{"formula": "SrCuTiH6", "sg": "F-43m", "xc": "AM05", "net magnetization [Bohr magnetons per atom]": 0.12}
{"formula": "Ce2PtRh5B2", "sg": "I4/mmm", "xc": "DFT-PBEsol", "net magnetization [Bohr magnetons per atom]": 0.10}
{"formula": "C7H7Cl2CuN7", "sg": "P-1", "xc": "PBEsol+SOC", "net magnetization [Bohr magnetons per atom]": 0.04}
{"formula": "HfTaV2O6", "sg": "R3", "case": "under 10 GPa", "xc": "DFT (r2SCAN)", "net magnetization [Bohr magnetons per atom]": 0.10}
{"formula": "TiNb2Mn3", "sg": "P4/mmm", "case": "uniaxially strained by +3.6% along [001]", "xc": "DFT (r2SCAN)", "net magnetization [Bohr magnetons per atom]": 0.11}
{"formula": "LiLa2FeO6", "sg": "R-3", "case": "(11-20) biaxial strain, ε = -2%", "xc": "DFT (r2SCAN)", "remark": "not the ground state", "net magnetization [Bohr magnetons per atom]": 0.30}
{"formula": "Ba3Ta2CrO9", "sg": "P-3m1", "xc": "DFT (r2SCAN)", "net magnetization [Bohr magnetons per atom]": 0.13}
{"formula": "HfVCr2N2", "sg": "Amm2", "xc": "v2-sregTM", "net magnetization [Bohr magnetons per atom]": 0.34}
{"formula": "C10H14FeN4O12", "sg": "P-1", "case": "under 8 GPa", "xc": "TASK", "net magnetization [Bohr magnetons per atom]": 0.10}
{"formula": "Ba2Ni3Sb2O2", "sg": "I4/mmm", "xc": "PBEsol+SOC", "remark": "doubtful", "net magnetization [Bohr magnetons per atom]": 0.07}
{"formula": "Fe14AlPb", "sg": "Cmmm", "case": "keeping the Fe14AlGe lattice", "xc": "HSE12", "net magnetization [Bohr magnetons per atom]": 2.38}
{"formula": "Mn2Ni2PdCu", "sg": "I4mm", "xc": "v2-sregTM", "net magnetization [Bohr magnetons per atom]": 1.53}
{"formula": "C6H12CuN2O8", "sg": "P-1", "xc": "rVV10", "net magnetization [Bohr magnetons per atom]": 0.03}
{"formula": "MnPt6In", "sg": "P4/mmm", "case": "+5.4% [110]/[001] shear strain", "xc": "r²SCAN-L", "net magnetization [Bohr magnetons per atom]": 0.54}
{"formula": "Mn4Co2GaSi", "sg": "P-4m2", "xc": "DFT (r2SCAN)", "remark": "doubtful: the run may have ended in a false, metastable or unconverged electronic or spin state", "net magnetization [Bohr magnetons per atom]": 1.63}
{"formula": "C4H12Br4CuN2", "sg": "C2/c", "case": "under 3 GPa", "xc": "PBEsol+D3(BJ)", "net magnetization [Bohr magnetons per atom]": 0.04}
{"formula": "Nd2Ru2Al2C", "sg": "C2/m", "xc": "v2-sregTM", "net magnetization [Bohr magnetons per atom]": 0.91}
{"formula": "FePtO4", "sg": "Imm2", "xc": "AM05", "net magnetization [Bohr magnetons per atom]": 0.00}
{"formula": "Fe4PtPdNi2", "sg": "Cmmm", "case": "under 5 GPa", "xc": "DFT-PBEsol", "net magnetization [Bohr magnetons per atom]": 1.59}
{"formula": "GeTiSe3", "sg": "R-3", "case": "at 1.5 GPa", "xc": "r²SCAN+D3(BJ)", "net magnetization [Bohr magnetons per atom]": 0.09}
{"formula": "NpRu2", "sg": "Fd-3m", "xc": "DFT (LDA)", "net magnetization [Bohr magnetons per atom]": 0.90}
{"formula": "FeCo3Ni4", "sg": "Immm", "xc": "MS-B86bl", "net magnetization [Bohr magnetons per atom]": 1.33}
{"formula": "GdSn3", "sg": "P4/mmm", "case": "uniaxially strained by -1.5% along [110]", "xc": "DFT (LDA)", "net magnetization [Bohr magnetons per atom]": 0.00}
{"formula": "HfVSnS6", "sg": "P3m1", "case": "spins alternating (10-10) planes", "xc": "r²SCAN+D3(BJ)", "net magnetization [Bohr magnetons per atom]": 0.00}